Calculated properties

| formula | symmetry | system | theory | remark | configurational energy (P4/mmm ordering taken as zero) [meV per atom] |
|---|---|---|---|---|---|
| Cu9In2Ge | I4/mmm, tetragonal | I4/mmm ordered phase, 67% dissimilar pairs | SG4 | doubtful: it includes the strain energy of another functional's geometry | 9.648 |